r2SCAN on r2SCAN+rVV10 geometries gives a surface Mg atom (bonded to 5 O, and to F of the adsorbate; 2.2 Å below the adsorbate-free surface's top heavy atom) beside reacted CF2 (split into CO (with O from the slab, on Mg) and 2 × F (on Mg)) on bare MgO (100) substrate (adsorbed at an areal density of 0.71/nm²) (remark: other products may be lower) a ground-state q_Bader(Mg) of 1.67 e and a Bader charge on Mg in the core-hole state, including the charge of the hole of 2.29 e.